First-principles data

PET-OMAD-S (machine-learned potential) gives AlSiP (R3m) an incompressibility of 84 GPa.

PET-OMAD-S (machine-learned potential) predicts that HfSi (Cmcm) has an incompressibility of 142 GPa.

PET-OMAD-S (machine-learned potential) gives Ga3PtLa (I4mm) an incompressibility of 91 GPa.

SevenNet-0 (machine-learned potential) gives Ag2SrS2 (I4/mmm) an incompressibility of 57 GPa.

PBEsol gives Zn4YAg (P6/mmm) an incompressibility of 89 GPa.

PBEsol gives AuGeP (R3m) an incompressibility of 76 GPa.

SevenNet-l3i5 (machine-learned potential) predicts that InTlCaBr4 (Cm) has an incompressibility of 8 GPa.

PET-OMAD-S (machine-learned potential) predicts that ordered Mg0.5Zn1.5Ag (P6/mmm) has an incompressibility of 85 GPa.

PBEsol gives ZrSi2C3 (Imm2) an incompressibility of 187 GPa.

PBEsol gives Sc3In2N5 (R-3m) an incompressibility of 200 GPa.

HSE06 predicts that IrY2Si (Amm2) has an incompressibility of 98 GPa.

LDA gives Cd2MgSTe2 (I-4m2) an incompressibility of 50 GPa.